{"formula": "Rh₂PtSn", "sg": "No. 123", "case": "neutral vacant Rh site (Va_Rh), 32-atom supercell", "xc": "r2SCAN+SOC", "density of states N(E) averaged over approximately EF ± 0.4 eV [states/eV per atom]": 0.822}
{"formula": "TaW₅Mo₄", "sg": "No. 123", "xc": "DFT (PBEsol)", "density of states N(E) averaged over approximately EF ± 0.4 eV [states/eV per atom]": 0.519}
{"formula": "Rb₂PdF₃Br", "sg": "No. 38", "case": "neutral vacant Pd site (Va_Pd), 28-atom supercell", "xc": "r2SCAN+D3(BJ)-ATM", "cell spin magnetic moment [μB]": 2, "largest local magnetic moment (spin contribution) [μB]": 0.522}
{"formula": "(112̄0)-oriented SrSbAsO₆ surface", "sg": "No. 149", "case": "slab thickness = 7.7 Å", "xc": "HSE06 hybrid DFT", "calculated band gap [eV]": 4.12}
{"formula": "NbMn4P2", "sg": "P42/mnm", "case": "(001) surface, 3.6 Å film", "xc": "HSE06 hybrid DFT", "calculated band gap [eV]": 0.00}
{"formula": "HfNbCN", "sg": "No. 156", "case": "neutral vacant C site (Va_C) (next to 6 Nb), 32-site supercell, all Δμ = 0 relative to the elemental phases", "xc": "BEEF-vdW", "remark": "doubtful: it includes the strain energy of another functional's geometry", "defect formation enthalpy ΔHf [eV]": 0.92}
{"formula": "Sn₂Ge₃SeTe₄", "sg": "No. 8", "case": "neutral vacant Te site (Va_Te) (site 1 of 4), 30-atom supercell", "xc": "HSE06 hybrid DFT", "calculated electronic gap between occupied and empty levels [eV]": 0.000}
{"formula": "(001)-oriented CuCo₂As₂O₈ surface", "sg": "No. 2", "case": "slab thickness = 12.4 Å", "xc": "r2SCAN meta-GGA", "magnetic moment per atom [μB per atom]": 0.54}
{"formula": "CsInBr₃", "sg": "No. 2", "xc": "TPSS", "calculated minimum direct band gap [eV]": 2.952}
{"formula": "(112̄0)-oriented Ba₂AuP surface", "sg": "No. 160", "case": "slab thickness = 4.6 Å", "xc": "HSE06 hybrid DFT", "calculated band gap [eV]": 1.70}
{"formula": "LiBaInCl₆", "sg": "No. 149", "xc": "r2SCAN+SOC", "remark": "doubtful: it includes the strain energy of another functional's geometry", "formation enthalpy [eV atom⁻¹]": -2.04}
{"formula": "RhCo", "sg": "No. 156", "xc": "DFT (PBEsol)", "formation enthalpy [eV atom⁻¹]": 0.08}